F6MgV (space group P-1, triclinic); hybrid DFT (HSE06); calculated band gap 3.31 eV
IrMoV14 (space group P4/mmm, tetragonal); DFT (r2SCAN); calculated band gap 0.00 eV
Li3PaS6Zr2 (space group C2/m, monoclinic); hybrid DFT (HSE06); calculated band gap 0.00 eV
As2SnTe3Y6 (space group C2/m, monoclinic); r²SCAN+rVV10; calculated band gap 0.00 eV
C8H20NiO8 (space group P-1, triclinic); r²SCAN+rVV10; calculated band gap 3.61 eV
Co2MgNa3O6 (space group C2, monoclinic); r²SCAN+U; calculated band gap 1.73 eV
BrCl3Pu (space group Cmcm, orthorhombic); r²SCAN+rVV10; calculated band gap 0.94 eV
LaAcCu2Ge2 (space group P-3m1); hybrid DFT (HSE06); calculated band gap 0.00 eV
(C4H4N2)(C6H2O4Cl2) (space group P-1, triclinic); hybrid DFT (HSE06); calculated band gap 2.32 eV
CoO4Sr2 (space group C2/m, monoclinic); r²SCAN+U; calculated band gap 0.00 eV
MnSe4Zr2 (space group C2/m, monoclinic); hybrid DFT (HSE06); calculated band gap 0.00 eV
BeP2 (space group P21/c); hybrid DFT (HSE06); calculated band gap 1.72 eV
F11Np2Sr (space group Ibam, orthorhombic); r²SCAN+U; calculated band gap 0.00 eV
MgAgAu2 (space group Fm-3m); DFT (r2SCAN); calculated band gap 0.00 eV
CuMnSe4 (space group P2_1/c, monoclinic); hybrid DFT (HSE06); calculated band gap 0.00 eV
Ag2Ca3Ge2 (space group Pbcm, orthorhombic); DFT (r2SCAN); calculated band gap 0.00 eV
F6MgSe (space group P2_1/c, monoclinic); DFT (r2SCAN); calculated band gap 4.97 eV
Mn3O12P3Pb (space group Imma, orthorhombic); hybrid DFT (HSE06); calculated band gap 1.59 eV
C13H12N2O2 (space group P-1, triclinic); hybrid DFT (HSE06); calculated band gap 3.51 eV
RbAuH2F8 (space group C2/m); hybrid DFT (HSE06); calculated band gap 4.34 eV
Mo3Nb4Re (space group Pmmm, orthorhombic); DFT (r2SCAN); calculated band gap 0.00 eV
AuCu2RbS2 (space group C2/m, monoclinic); hybrid DFT (HSE06); calculated band gap 2.21 eV
SbSe6Tb2Tl3 (space group C2/m, monoclinic); hybrid DFT (HSE06) (remark: 4f levels left out); calculated band gap 1.03 eV
K2O12Pu3Zn (space group P-1, triclinic); r²SCAN+U; calculated band gap 1.33 eV